DFT results

Crystal  Case  Functional  Remark  Smallest-magnitude principal ¹⁹⁵Pt HFCC [MHz]  ¹⁹⁵Pt hyperfine A-tensor eigenvalue of intermediate magnitude [MHz]  Principal component of A(¹⁹⁵Pt) with the largest absolute value [MHz]  Core-polarization term of ¹⁹⁵Pt A_iso [MHz]
diamond cubic Si  substitutional Zn impurity complexed with a substitutional Pt impurity, charge -1, spin 1/2, about Cs symmetry, nucleus: Pt with 3 Si at 2.32 to 2.34 Å and 1 Zn at 2.54 Å, part of the defect and with the most spin  HSE  transition-metal guests' couplings missed their lab check; sensitive to the k-mesh; much of the isotropic part may be the PAW potential's error; rough, as it's sensitive to the k-mesh; the orbital term is left out, and may be large  185  -594  -597  -170